Computed values

intermetallic W3Pb in P4/nmm; r²SCAN; density: 16.22 g/cm³; energy above competing phases: 50 meV/atom; states at Fermi level: 0.42 per eV per atom
barium tin germanide (Ba3Sn4Ge2) in C2/m, (201) face; r²SCAN; work function: 3.56 eV
strontium scandium titanium sulfide (SrSc2TiS6) in Pnma; r²SCAN; net moment: 0.00 μB per atom
Fe2HfSe4 in C2/c; HSE06+D3; net moment: 0.00 μB per atom
cobalt silicide (Co8Si) in I4/mmm, (301) face; r²SCAN; work function: 5.01 eV
FeGeTe3 in R-3; r2SCAN+rVV10; volume: 27.4 Å³ per atom
calcium scandium sulfide (Ca2ScS3) in P-3m1; r²SCAN; density: 2.93 g/cm³; energy above competing phases: 41 meV/atom; cohesive energy: 5.14 eV/atom; states at Fermi level: 0.28 per eV per atom
Mn3PdGa8 in P4/mmm, (110) surface; r²SCAN; surface energy: 1.07 J/m²
CrTc2O2F7 in C2/c; r2SCAN+U; shear modulus: 43 GPa; Young's modulus: 95 GPa
Cs2Pb5B4Se12 in P1; r2SCAN+rVV10; density: 5.38 g/cm³; energy above competing phases: 100 meV/atom; cohesive energy: 3.77 eV/atom
BiCu(CO3)2 in P21; r²SCAN; volume: 12.8 Å³ per atom
zinc nitride (Zn5N3) in R-3m; r²SCAN; volume: 13.1 Å³ per atom